Q: What does optB86b-vdW give for a pair of identically oriented GaS monolayers stacked as AbbA BccB (under a vertical pressure of 8 GPa, sites lettered from the bottom, anions in capitals) (remark: not checked against measurements)?
A: The valence band maximum with respect to the top-surface vacuum level is -5.712 eV and the CBM vs. vacuum (top surface) is -4.076 eV.

Task: estimate the r2SCAN on HSE06 geometries result for the (Ga(Mg) + Va(O)) complex in MgO (charge 0, spin 1/2, about C4v symmetry, nucleus: O with 5 Mg at 2.03 to 2.11 Å and 1 Ga at 2.23 Å, 2.23 Å from the atom with the most spin, mean of 4 alike) (remark: in a test radical the isotropic part was over 25% off the all-electron value).
Answer: ¹⁷O isotropic hyperfine coupling constant -52.3 MHz and anisotropic part b of the ¹⁷O hyperfine interaction (A∥ = a_iso + 2b) -6.16 MHz

Q: What does PBEsol give for the band of the antisymmetric Pt-O stretch of O bonded to three Pt (2 modes per cell) at the reacting site after the step RuO4 → RuO3* + O* on bare Pt(111) surface (1.1 nm² cell) (remark: not checked against measurements; the product may have lower forms)?
A: The infrared intensity I_⊥ (per cell, field perpendicular to the surface plane) is 0.0 km/mol.

Task: estimate the r2SCAN result for a Ga atom (bonded to 4 O; 3.95 Å from the defect) at an O vacancy holding one H (charge +1; as H on metal; the missing O was bonded to 1 Ga and 3 Zn; nearest metals Zn at 1.7 Å, Zn at 2.1 Å, Zn at 2.2 Å, Ga at 3.0 Å and Zn at 3.4 Å) in non-crystalline Ga-Zn oxide of metal composition Ga:Zn = 1:5 (remark: such values missed their lab check; a learned potential made the glass).
Answer: ⁷¹Ga C_Q -17.8 MHz and η_Q 0.47